| crystal | space group | method | remark | net magnetic moment μ [μB/atom] |
|---|---|---|---|---|
| hexagonal CsNiI3 | P63/mmc | HSEsol | not the ground state | 0.40 |